Q: What does HISS give for a carbon–hydrogen defect pair (C_O–Hᵢ) in monoclinic hafnium(IV) oxide (P2₁/c, monoclinic) (O site, CN = 3 (Hf), d_avg = 2.08 Å, M = 0 μB (q = +3), 1 μB (q = +2), metastable at q = +2) (remark: it has rearranged away from the named sites; one charge is never the lowest (negative U))?
A: The mass-weighted displacement ΔQ between the charge states (+3/+2) is 3.56 amu^½ Å and the largest displacement of an atom between the charge states (+3/+2) is 0.28 Å.

Q: What does HSE06 give for an antimony–vacancy defect pair (Sb_Si–v_Ge) in zinc-blende SiGe (ordered compound, not a random alloy, M_tot(q = -1) = 0 μB, M_tot(q = -2) = 1 μB) (remark: it has rearranged away from the named sites; the same atoms are lower as another defect)?
A: The mass-weighted displacement ΔQ between the charge states (-1/-2) is 9.64 amu^½ Å and the largest displacement of an atom between the charge states (-1/-2) is 0.65 Å.

Q: What does HISS give for interstitial F in monoclinic ZrO2 (P21/c) (net spin 1 μB at charge 0 and 0 μB at charge -1, in a metastable form at charge 0)?
A: The mass-weighted displacement ΔQ between the charge states (0/-1) is 2.89 amu^½ Å and the largest displacement of an atom between the charge states (0/-1) is 0.26 Å.

Task: estimate the r²SCAN result for Tc on Ga's site in zinc-blende GaP (F-43m) (net spin 1 μB at charge +1 and 0 μB at charge 0).
Answer: mass-weighted displacement ΔQ between the charge states (+1/0) 0.92 amu^½ Å and largest displacement of an atom between the charge states (+1/0) 0.03 Å

Task: estimate the HSE06 result for a vacancy–fluorine defect pair (v_Si–Fᵢ) in diamond cubic elemental silicon (Fd-3m, cubic) (total magnetization (μB): 0 for q = +1, 1 for q = 0).
Answer: mass-weighted displacement ΔQ between the charge states (+1/0) 4.79 amu^½ Å and largest displacement of an atom between the charge states (+1/0) 0.47 Å

Q: What does HISS give for platinum incorporated on the silicon sublattice (Pt_Si) in 4H-carborundum (P6₃mc, hexagonal) (Si(h) site, total magnetization 3 μ_B (q = -1) and 2 μ_B (q = -2))?
A: The mass-weighted displacement ΔQ between the charge states (-1/-2) is 0.75 amu^½ Å and the largest displacement of an atom between the charge states (-1/-2) is 0.08 Å.

Task: estimate the HSE06 result for near-interfacial V_O in an amorphous HfO₂/Al₂O₃ bilayer, both layers amorphous (within a-Al₂O₃, 4.2 Å beyond interface 2, first shell of 3 Al) (remark: one site in one model; a nearby site is lower; a lower state of another sort isn't counted; a lower structure may be missing; this method missed its lab check; includes rebonding).
Answer: mass-weighted displacement ΔQ between the charge states (+2/0) 15.9 amu^½ Å

Q: What does HSE06 give for interstitial H near the interface of amorphous Al2O3 on amorphous SiO2 (5.1 Å into the amorphous SiO2 from interface 1, bonded to 1 O at charge +1, bonded to 1 Si at charge -1) (remark: one site in one model; a metastable level; its depth differs with its charge; this method missed its lab check; includes rebonding)?
A: The mass-weighted displacement ΔQ between the charge states (0/-1) is 11.7 amu^½ Å.